DFT results

Within PET-OMat-S (machine-learned potential), In₃GaNSb₃ in #6 is found to have a lowest optical phonon frequency at Γ (imaginary shown as negative) of 19.80 cm^-1.

Pb3GeSe4 in P4/mmm was studied in PET-OMat-S (machine-learned potential), where its arithmetic mean of the Voigt and Reuss shear moduli equals 23.91 GPa, its Hill-averaged Young's modulus equals 61.63 GPa, its stiffness matrix element C11 equals 80.54 GPa, its stiffness matrix element C12 equals 52.03 GPa, its stiffness matrix element C13 equals 14.43 GPa and its stiffness matrix element C33 equals 114.8 GPa.